With r2SCAN+D4, we obtain for Cu2Bi2O2SSe [#99] (+1.2% uniaxial strain along [001]) an average volume per atom of 16.5 A^3/atom.
Calculations on InGaAl2P2Sb2 [#3] with DFT (r2SCAN) yield an average volume per atom of 25.9 A^3/atom.